Computed values

GGA-PBEsol run on Mg3Au2In [P4/mmm], (1 0 1) slab, thickness t = 9.4 Å (remark: doubtful) finished: N(E) within ~0.2 eV of E_F = 0.353 states/eV per atom
DFT-LDA run on PtCo3Ni [Cm] finished: net magnetization = 1.2 μB per atom